According to r2SCAN meta-GGA, PdPt$_{4}$Au$_{2}$ in Cmmm has a volume-specific absorption cross-section σ$_{abs}$/V of a small sphere in H₂O (400–700 nm) of 15 μm²/μm³ and a volume-specific absorption cross-section σ$_{abs}$/V of a small sphere in H₂O (700–1350 nm) of 2.6 μm²/μm³.
At the r²SCAN+rVV10 level, Y$_{2}$PdTe in R3m shows a volume-specific absorption cross-section σ$_{abs}$/V of a small sphere in H₂O (400–700 nm) of 17 μm²/μm³ and a volume-specific absorption cross-section σ$_{abs}$/V of a small sphere in H₂O (700–1350 nm) of 8.0 μm²/μm³.
According to r2SCAN meta-GGA, Pt$_{3}$AgZn$_{4}$ in Pmmm has a volume-specific absorption cross-section σ$_{abs}$/V of a small sphere in H₂O (400–700 nm) of 24 μm²/μm³ and a volume-specific absorption cross-section σ$_{abs}$/V of a small sphere in H₂O (700–1350 nm) of 4.5 μm²/μm³.
According to r2SCAN meta-GGA, Hf$_{4}$Fe$_{3}$Cu in P4/mmm has a volume-specific absorption cross-section σ$_{abs}$/V of a small sphere in H₂O (400–700 nm) of 12 μm²/μm³ and a volume-specific absorption cross-section σ$_{abs}$/V of a small sphere in H₂O (700–1350 nm) of 6.5 μm²/μm³.
According to r2SCAN meta-GGA, TiV$_{5}$Sn$_{2}$ in P$\bar{4}$m2 has a volume-specific absorption cross-section σ$_{abs}$/V of a small sphere in H₂O (400–700 nm) of 12 μm²/μm³ and a volume-specific absorption cross-section σ$_{abs}$/V of a small sphere in H₂O (700–1350 nm) of 4.2 μm²/μm³.
According to r2SCAN meta-GGA, Sr$_{2}$CaAl$_{9}$ in R$\bar{3}$m has a volume-specific absorption cross-section σ$_{abs}$/V of a small sphere in H₂O (400–700 nm) of 12 μm²/μm³ and a volume-specific absorption cross-section σ$_{abs}$/V of a small sphere in H₂O (700–1350 nm) of 3.5 μm²/μm³.
At the r2SCAN meta-GGA level, ZrAu in P4/nmm shows a volume-specific absorption cross-section σ$_{abs}$/V of a small sphere in H₂O (400–700 nm) of 11 μm²/μm³ and a volume-specific absorption cross-section σ$_{abs}$/V of a small sphere in H₂O (700–1350 nm) of 4.9 μm²/μm³.
According to r2SCAN meta-GGA, Ti$_{3}$Au$_{2}$Ga$_{3}$ in Immm has a volume-specific absorption cross-section σ$_{abs}$/V of a small sphere in H₂O (400–700 nm) of 12 μm²/μm³ and a volume-specific absorption cross-section σ$_{abs}$/V of a small sphere in H₂O (700–1350 nm) of 4.8 μm²/μm³.
According to r2SCAN meta-GGA, La$_{2}$Pt$_{2}$Cu in C2/m has a volume-specific absorption cross-section σ$_{abs}$/V of a small sphere in H₂O (400–700 nm) of 16 μm²/μm³ and a volume-specific absorption cross-section σ$_{abs}$/V of a small sphere in H₂O (700–1350 nm) of 6.4 μm²/μm³.
According to r2SCAN meta-GGA, V$_{2}$Rh$_{9}$Cu in P4/mmm has a volume-specific absorption cross-section σ$_{abs}$/V of a small sphere in H₂O (400–700 nm) of 6.2 μm²/μm³ and a volume-specific absorption cross-section σ$_{abs}$/V of a small sphere in H₂O (700–1350 nm) of 1.8 μm²/μm³.
According to r2SCAN meta-GGA, Pd$_{5}$PtSb$_{2}$ in Pbam has a volume-specific absorption cross-section σ$_{abs}$/V of a small sphere in H₂O (400–700 nm) of 13 μm²/μm³ and a volume-specific absorption cross-section σ$_{abs}$/V of a small sphere in H₂O (700–1350 nm) of 4.8 μm²/μm³.
According to r2SCAN meta-GGA, Sc$_{2}$MnAg in P4/mmm has a volume-specific absorption cross-section σ$_{abs}$/V of a small sphere in H₂O (400–700 nm) of 25 μm²/μm³ and a volume-specific absorption cross-section σ$_{abs}$/V of a small sphere in H₂O (700–1350 nm) of 9.5 μm²/μm³.
According to r2SCAN meta-GGA, MgAg$_{5}$In$_{2}$ in I4/mmm has a volume-specific absorption cross-section σ$_{abs}$/V of a small sphere in H₂O (400–700 nm) of 18 μm²/μm³ and a volume-specific absorption cross-section σ$_{abs}$/V of a small sphere in H₂O (700–1350 nm) of 2.0 μm²/μm³.
At the r2SCAN meta-GGA level, Pt$_{2}$Zn in I4/mmm shows a volume-specific absorption cross-section σ$_{abs}$/V of a small sphere in H₂O (400–700 nm) of 19 μm²/μm³ and a volume-specific absorption cross-section σ$_{abs}$/V of a small sphere in H₂O (700–1350 nm) of 4.2 μm²/μm³.
At the r2SCAN meta-GGA level, MgCuAgAu in F$\bar{4}$3m shows a volume-specific absorption cross-section σ$_{abs}$/V of a small sphere in H₂O (400–700 nm) of 28 μm²/μm³ and a volume-specific absorption cross-section σ$_{abs}$/V of a small sphere in H₂O (700–1350 nm) of 0.72 μm²/μm³.
According to r2SCAN meta-GGA, VW in Imma has a volume-specific absorption cross-section σ$_{abs}$/V of a small sphere in H₂O (400–700 nm) of 11 μm²/μm³ and a volume-specific absorption cross-section σ$_{abs}$/V of a small sphere in H₂O (700–1350 nm) of 4.3 μm²/μm³.
According to r2SCAN meta-GGA, BaRh in Pnma has a volume-specific absorption cross-section σ$_{abs}$/V of a small sphere in H₂O (400–700 nm) of 14 μm²/μm³ and a volume-specific absorption cross-section σ$_{abs}$/V of a small sphere in H₂O (700–1350 nm) of 4.1 μm²/μm³.
At the r2SCAN meta-GGA level, La$_{2}$Pt$_{8}$Ge in Amm2 shows a volume-specific absorption cross-section σ$_{abs}$/V of a small sphere in H₂O (400–700 nm) of 15 μm²/μm³ and a volume-specific absorption cross-section σ$_{abs}$/V of a small sphere in H₂O (700–1350 nm) of 3.9 μm²/μm³.
According to r2SCAN meta-GGA, Mg$_{2}$Ag$_{4}$Sn in Immm has a volume-specific absorption cross-section σ$_{abs}$/V of a small sphere in H₂O (400–700 nm) of 17 μm²/μm³ and a volume-specific absorption cross-section σ$_{abs}$/V of a small sphere in H₂O (700–1350 nm) of 3.4 μm²/μm³.
At the r2SCAN meta-GGA level, Pd$_{6}$CuSb in P4/mmm shows a volume-specific absorption cross-section σ$_{abs}$/V of a small sphere in H₂O (400–700 nm) of 16 μm²/μm³ and a volume-specific absorption cross-section σ$_{abs}$/V of a small sphere in H₂O (700–1350 nm) of 4.5 μm²/μm³.
At the r2SCAN meta-GGA level, CrFe in P4/nmm shows a volume-specific absorption cross-section σ$_{abs}$/V of a small sphere in H₂O (400–700 nm) of 10 μm²/μm³ and a volume-specific absorption cross-section σ$_{abs}$/V of a small sphere in H₂O (700–1350 nm) of 3.9 μm²/μm³.
At the r2SCAN meta-GGA level, Ti$_{5}$Ta$_{2}$Rh in Fmm2 shows a volume-specific absorption cross-section σ$_{abs}$/V of a small sphere in H₂O (400–700 nm) of 14 μm²/μm³ and a volume-specific absorption cross-section σ$_{abs}$/V of a small sphere in H₂O (700–1350 nm) of 4.1 μm²/μm³.
At the r2SCAN meta-GGA level, LaMnRu in Imma shows a volume-specific absorption cross-section σ$_{abs}$/V of a small sphere in H₂O (400–700 nm) of 12 μm²/μm³ and a volume-specific absorption cross-section σ$_{abs}$/V of a small sphere in H₂O (700–1350 nm) of 4.4 μm²/μm³.
According to r2SCAN meta-GGA, cubic TbRh₃B in Pm3̄m, #221 has a volume-specific absorption cross-section σ$_{abs}$/V of a small sphere in H₂O (400–700 nm) of 10 μm²/μm³ and a volume-specific absorption cross-section σ$_{abs}$/V of a small sphere in H₂O (700–1350 nm) of 3.5 μm²/μm³.